Simulation summary

According to PBEsol, a neutral Mn-on-Cr antisite (MnCr) in Mn₂Cr₃AlSe₈ [R3̄m, rhombohedral] (28-atom cell, from the pure elements) has a formation enthalpy of 0.5 eV.
According to r2SCAN, the neutral Pd vacancy (VPd) in PdCuAl₂ [P4/mmm, tetragonal] (32-atom cell, from the pure elements) has a formation enthalpy of 1.8 eV.
According to mBEEF, a neutral H interstitial (Hᵢ) in BaPtAl₆ [P4/mmm, tetragonal] (32-atom cell, from the pure elements) (remark: doubtful: it includes the strain energy of another functional's geometry) has a formation enthalpy of 0.2 eV.
According to r2SCAN, a neutral As-on-P antisite (AsP) (site 3 of 3) in Ga₆AlP₃As₄ [Imm2, orthorhombic] (28-atom cell, from the pure elements) has a formation enthalpy of 0.1 eV.